Simulation summary

Crystal & Symmetry & Functional & Result & expt. \\
\hline
As1 Cl6 K2 Na1 & R$\bar{3}$, rhombohedral & HSE & calculated least direct gap 4.22 eV; calculated band gap with spin-orbit coupling 4.14 eV & - \\
Cs3Br2Cl & Immm & r2SCAN+rVV10 shifted to the HSE06 gap & onset of direct absorption at 1 per μm 5.70 eV; calculated onset above band gap 0.07 eV; onset of direct absorption at 10 per μm 6.21 eV; direct absorption at 589 nm 0.00 per μm; efficiency of an ideal solar cell 0.5 μm thick by direct absorption 0.0 % & - \\
γ-calcium metaphosphate & Cc & r²SCAN & distance to the next valence band 0.00 eV & - \\
La$_{2}$Cu(SeO$_{3}$)$_{4}$ & P2$_{1}$/c & r²SCAN & net moment 0.00 μB/atom & - \\
Nd$_{2}$Fe$_{15}$Co$_{2}$ & R$\bar{3}$m & r²SCAN & site moments without 4f moments (Nd) -0.36 μB; site moments without 4f moments (Co) 2.05 μB & - \\
CaMnC & P4/nmm & r2SCAN+rVV10 & field gradient Vzz (Ca) -3.27 ×10²¹ V/m²; field gradient's asymmetry (Ca) 0.00; quadrupole coupling size (Ca) 3.23 MHz; highest NQR line (Ca) 0.691 MHz; field gradient Vzz (Mn) 5.53 ×10²¹ V/m²; field gradient's asymmetry (Mn) 0.00 & - \\
C18H18Br2O10 & P-1 & r2SCAN+rVV10 & energy of formation -0.45 eV/atom & - \\
C16H24AgKN4O12 & I4/m & r2SCAN+rVV10 & electrons per atom (filled shells, K 3p) 6.0; band centre from the valence band top (filled shells, K 3p) -11.38 eV; electrons per atom (filled shells, Ag 4d) 9.2; band centre from the valence band top (filled shells, Ag 4d) -4.36 eV; electrons per atom (filled shells, C 2p) 2.5; band centre from the valence band top (filled shells, C 2p) -4.93 eV & - \\
Sc$_{4}$IrCu$_{3}$ & P4/mmm & r²SCAN & resistivity times mean free path along worst axis 11.9 ×10⁻¹⁶ Ω m² & - \\
Ca$_{2}$Ag$_{4}$InGa$_{3}$ & P$\bar{4}$m2 & r²SCAN & width of hyperbolic range 0.00 eV; mean interband ε2 from 800 to 2500 nm 30 & - \\
Sb2S3 & R-3m & r2SCAN+rVV10 & energy of formation -0.24 eV/atom & Sb2S3 (amorphous): formation enthalpy -147 kJ/mol (298 K) \\
Ta$_{2}$AlC & R3m & r²SCAN & field gradient Vzz (Al) -4.00 ×10²¹ V/m²; field gradient's asymmetry (Al) 0.00; quadrupole coupling size (Al) 14.2 MHz; highest NQR line (Al) 4.26 MHz; field gradient Vzz (C) 0.25 ×10²¹ V/m²; field gradient's asymmetry (C) 0.00 & - \\
Y3Pt2Si4 & C2/m & r²SCAN & states at Fermi level with spin-orbit coupling 0.41 per eV per atom; cohesive energy with spin-orbit coupling 5.71 eV/atom & - \\
Ba$_{5}$Au$_{2}$Ga & I4/mcm & r²SCAN & mean Bader charge (Ba) 0.98 e; mean Bader charge (Au) -1.43 e; mean Bader charge (Ga) -2.00 e & - \\
MgPd$_{2}$In$_{4}$ & R$\bar{3}$m & r²SCAN & elastic constant (C11) 91.3 GPa; elastic constant (C12) 55.1 GPa; elastic constant (C13) 46.5 GPa; elastic constant (C33) 98.2 GPa; elastic constant (C44) 19.9 GPa; elastic constant (C14) -6.1 GPa & - \\
MnAl$_{6}$Si$_{2}$ & P$\bar{6}$2m & r²SCAN & elastic constant (C11) 184 GPa; elastic constant (C12) 71.2 GPa; elastic constant (C13) 57.4 GPa; elastic constant (C33) 115 GPa; elastic constant (C44) 53.8 GPa & - \\